Computed values

We ran r²SCAN on La4CoBiSb (Amm2) and found that its bulk modulus is 47 GPa. We ran PET-OMAD-S (machine-learned potential) on Pd3In (Pm-3m, #221) and found that its longitudinal speed of sound in a polycrystal is 4.306 km/s, its transverse speed of sound in a polycrystal is 1.926 km/s and its elastic Debye temperature is 258.6 K. When the YRh2Bi2(010) surface (Pmmn, #59) (film 7.1 angstroms in thickness) is calculated with PET-MAD-S 1.6 (machine-learned potential), the surface energy is 0.79 J/m². When Rb2VSe5 (C2, #5) is calculated with MACE-MPA-0 (machine-learned potential) (remark: not the ground state), the formation energy is -0.78 eV per atom. When Pd5NiGeSi2 (Amm2, #38) is calculated with MACE-MPA-0 (machine-learned potential), the volume is 14.3 Å³ per atom. When Sn4S7Te (Pm, #6) is calculated with r2SCAN+D3(BJ), the lattice constant a is 6.423 Å, the lattice constant b is 3.720 Å, the lattice constant c is 12.21 Å and the β of the conventional cell is 90.06 °. When Ta2MnRu3 (P4/mmm, #123) is calculated with GGA-PBEsol, the net magnetic moment is 0.73 μB per atom. When the tetragonal gadolinium niobate(101) surface (film 4.7 angstroms in thickness) is calculated with GGA-PBEsol, the mean distance to the nearest neighbour is 1.950 Å, the distance between the film's outermost nuclei is 3.645 Å and the shortest distance between two atoms is 1.828 Å. When a neutral Ni-on-Sc antisite (next to 12 Ni and 4 Sc) in Sc3Ni8In (R3m) (36-atom cell, from the pure elements) is calculated with r²SCAN, the formation energy is 1.22 eV. We ran SCAN on neutral Sr_i in SrCa8Pd6 (R-3, #148) (30-atom supercell) and found that its density of states within about 0.4 eV of the Fermi level is 0.422 states/eV per atom. When the (100) surface of Mn3B4 (Immm) (4.4 Å film) is calculated with r²SCAN, the net magnetic moment is 1.39 μB per atom. When a neutral Fe-on-Zr antisite in Zr3FeAl3Si2 (P31m) (27-atom cell) is calculated with LAK, the largest spin moment on one atom is 3.157 μB. When neutral Rh_Au (5-fold site) in Ca2RhAu3Ga4 (P-4m2, #115) (30-site supercell, all Δμ = 0 relative to the elemental phases) is calculated with GGA-PBEsol, the formation energy is -0.14 eV. When Ca2Ru3O8 (C2/m, #12) is calculated with GGA-PBEsol, the density of states within about 0.4 eV of the Fermi level is 0.624 states/eV per atom, the spin polarisation near the Fermi level is -13.63 % and the largest spin moment on one atom is 0.327 μB. We ran PET-MAD-S 1.6 (machine-learned potential) on Bi_Sn (8-fold site) in Hf5Sn4 (P6_3/mcm, #193) (1 out of 16) and found that its substitution energy is 0.76 eV. We ran HSE on a neutral Zn vacancy (next to 4 Se) in CdZn4SSe4 (I-4m2) (30-atom cell, from the pure elements) (remark: doubtful: it includes the strain energy of another functional's geometry) and found that its formation energy is 4.55 eV. We ran mTASK on the SrMg2Ag(001) surface (Cmcm, #63) (film 12.6 angstroms in thickness) and found that its density of states within about 0.2 eV of the Fermi level is 0.467 states/eV per atom. We ran r2SCANh on MgSn2O3 (C2/m) and found that its median energy of the optical transitions is 5.767 eV. We ran TM on the YScAuAg(110) surface (P4mm, #99) (film 7.3 angstroms in thickness) (remark: doubtful: it includes the strain energy of another functional's geometry) and found that its surface energy is 1.33 J/m². When Au_Pd in PdSn4 (C2/m, #12) (1 out of 6) is calculated with BEEF-vdW, the density of states within about 0.4 eV of the Fermi level is 0.448 states/eV per atom. We ran r²SCAN on P substituting for S in YAgSSe (R-3m) (1 in 8) and found that its lattice constant a is 4.398 Å, its lattice constant c is 33.80 Å, its mean distance from the doped site to its 4 nearest neighbours is 2.686 Å and its change in volume per atom is 1.047 %. We ran HSE on neutral V_Ir (site 3 of 4) in ZrTa3Ir4Si4 (Pm, #6) (24-site supercell, all Δμ = 0 relative to the elemental phases) (remark: doubtful: it includes the strain energy of another functional's geometry) and found that its formation energy is 3.44 eV. We ran GGA-PBEsol on the Ti5In(010) surface (Amm2, #38) (film 4.4 angstroms in thickness) and found that its density of states within about 0.2 eV of the Fermi level is 1.694 states/eV per atom. We ran MACE-MPA-0 (machine-learned potential) on the Ni4CuAl5(101) surface (P4/mmm, #123) (film 8.5 angstroms in thickness) and found that its surface energy is 2.10 J/m².